Computed values

Cu (copper) (Fm-3m), cleavage fracture on a (111) plane decorated with Sn_Cu substitutional defects, 4.52 Sn per nm² or 1 per 4 primitive cells of the plane, neutral cell, cut between atomic planes 2.06 Å apart by DFT-r2SCAN (remark: not checked against measurements) => change in work of separation per Sn solute atom vs. the undoped crystal, without surface relaxation -1.22 eV, σ_max of the rigid traction–separation curve 16.5 GPa, relative change in peak traction with respect to the pure crystal -25.7 %